orthorhombic K₂SbF₅ [Cmcm] / r²SCAN / net spin moment: 0.00 Bohr magnetons per atom
tetragonal Cd₃LiKS₄ [I4̄m2] / HSEsol / net spin moment: 0.00 Bohr magnetons per atom
Sr2VO3Cl [P4/nmm] / r2SCAN+U+rVV10 / net spin moment: 0.00 Bohr magnetons per atom
cubic RaLiF₃ [Pm3̄m] / r2SCAN0 / net spin moment: 0.00 Bohr magnetons per atom
hexagonal AuScGe [P6₃/mmc] / GGA-PBE / net spin moment: 0.00 Bohr magnetons per atom
B2 CuZr / GGA-PBE / net spin moment: 0.20 Bohr magnetons per atom
orthorhombic TaAgCs₂Te₄ [Fddd] / GGA-PBE / net spin moment: 0.00 Bohr magnetons per atom
rhombohedral MgLiF₃ [R3c] / r²SCAN / net spin moment: 0.00 Bohr magnetons per atom
As4TeSe5 [Cm] / r2SCAN+rVV10 / net spin moment: 0.00 Bohr magnetons per atom
hexagonal RuCrSr₂O₆ [P6₃mc] / r²SCAN / net spin moment: 0.00 Bohr magnetons per atom
tetragonal BaK₂I₄ [I4̄2d] / r²SCAN / net spin moment: 0.00 Bohr magnetons per atom
rhombohedral Ga₃Ta₅Ti₂C₄ [R3̄m] / r²SCAN / net spin moment: 0.00 Bohr magnetons per atom
orthorhombic MnCs₂Br₄ [Pnma] / r2SCAN+U+rVV10 / net spin moment: 0.00 Bohr magnetons per atom
tetragonal NiCo₃Mn₂Ge₂ [P4̄m2] / r²SCAN / net spin moment: 1.38 Bohr magnetons per atom
K2NiF4-type SnSr₂O₄ [I4/mmm] / r2SCANh / net spin moment: 0.00 Bohr magnetons per atom
LuMnFeO4 [R3m] / r2SCAN+U / net spin moment: 0.00 Bohr magnetons per atom
tetragonal W₅B₄ [P4̄m2] / r²SCAN / net spin moment: 0.00 Bohr magnetons per atom
rock-salt ZrC / r²SCAN / net spin moment: 0.00 Bohr magnetons per atom
tetragonal Rh₅NiSc₂B₂ [P4/mbm] / r²SCAN / net spin moment: 0.17 Bohr magnetons per atom
tetragonal Co₄Fe₈Ce [I4/mmm] / r²SCAN / net spin moment: 2.11 Bohr magnetons per atom
triclinic C₄H₄N₂Br₂ [P1̄] / r2SCAN+D4 / net spin moment: 0.00 Bohr magnetons per atom
monoclinic ScMnO₃ [P2₁/c] / r2SCAN+U+rVV10 / net spin moment: 0.80 Bohr magnetons per atom
tetragonal Ar₂P₂S₅ [I4̄] / r2SCAN+rVV10 / net spin moment: 0.00 Bohr magnetons per atom
monoclinic BiSnCd [C2/m] / r²SCAN / net spin moment: 0.00 Bohr magnetons per atom
Rb2Ba4Si2O9 [I4/m] / r²SCAN / net spin moment: 0.00 Bohr magnetons per atom
tetragonal Co₄S₅ [I4̄] / r²SCAN / net spin moment: 0.00 Bohr magnetons per atom
monoclinic W₂NiCl₈ [C2/m] / r2SCAN+U+rVV10 / net spin moment: 0.00 Bohr magnetons per atom
cubic PbTlCsBr₆ [F4̄3m] / r²SCAN / net spin moment: 0.00 Bohr magnetons per atom
monoclinic Ni₈La [C2/m] / r²SCAN / net spin moment: 0.45 Bohr magnetons per atom
tetragonal Hf₄YC₅ [I4/m] / r²SCAN / net spin moment: 0.00 Bohr magnetons per atom
triclinic MoNaS₂ [P1̄] / r²SCAN / net spin moment: 0.00 Bohr magnetons per atom
tetragonal AlNaGe [P4/nmm] / r²SCAN / net spin moment: 0.00 Bohr magnetons per atom